Calculated properties

* MgPb (space group R3̄m, #166): PBE cell length a 3.562 angstrom, length of lattice vector c 14.68 angstrom, mass per unit volume 7.149 g cm⁻³, average nearest-neighbour interatomic distance 3.196 angstrom, minimum interatomic distance 3.196 angstrom
* TiSi₂C₃ (space group I4̄m2, #119): PBE cell length a 3.165 angstrom, length of lattice vector c 13.67 angstrom
* MgCd2S3 (space group Pmn21), Sb substituting for S (next to 4 Cd), 8.33% Sb: r2SCAN cell length a 4.064 angstrom, lattice parameter b 12.53 angstrom, length of lattice vector c 5.913 angstrom, average bond length at the dopant site (4 nearest neighbors) 2.750 angstrom, atomic volume change ΔΩ/Ω_0 2.606 %
* Ag (space group Im-3m): r2SCAN cell length a 3.267 angstrom, mass per unit volume 10.28 g cm⁻³, average nearest-neighbour interatomic distance 2.829 angstrom, average bond length from Ag to its 8 closest atoms 2.829 angstrom [experiment: Ag (cubic close-packed, Fm-3m): density 10.5 g/cm³]